First-principles data

CHGNet 0.3.0 (machine-learned potential) gives ordered Cd0.5Zn0.5WO4 (P2, #3) (-0.8% uniaxial strain along [001]) an energy relative to the unstrained structure of 0.291 meV per atom and a stress along the uniaxial loading direction (positive for tension) of -0.908 GPa.

GGA-PBEsol predicts that a two-dimensional (2D) nanosheet of ordered W0.5Mo0.5Se1.5Te0.5 (-1.5% uniaxial strain along a shortest lattice vector) has a unit-cell edge length a of 3.271 angstrom, a lattice parameter b of 5.761 angstrom, a ⟨dNN⟩ of 2.545 angstrom, a z_max − z_min of the atomic positions of 3.560 angstrom, a minimum first-shell coordination distance d_min of Mo of 2.513 angstrom and a longest Mo–neighbour distance in the first coordination sphere of 2.684 angstrom.

GGA-PBEsol predicts that La3TaO7 (C2221, #20) has a formation energy from the elements of -3.47 eV/atom.

DFT-LDA predicts that InGa2AlO6 (R3) (-2.25% uniaxial strain along [1-100]) (remark: doubtful) has an orientationally averaged effective hole mass (harmonic average) of 1.411 m0.

DFT-LDA gives InGa3N3Sb (P3m1, #156) a near-Fermi-level density of states (DOS, window half-width ≈ 0.2 eV) of 0.150 states/eV per atom.

GGA-PBEsol predicts that Sn3C (Pmn21, #31) has an average volume per atom of 23.8 Å^3/atom.

PET-MAD-S 1.6 (machine-learned potential) gives PbRe2O6 (R-3m, #166) (+2.4% uniaxial strain along [0001]) an average volume per atom of 13.2 Å^3/atom.

DFT-LDA predicts that GeSb4Te4 (P-3m1, #164) has a formation energy from the elements of -0.08 eV/atom.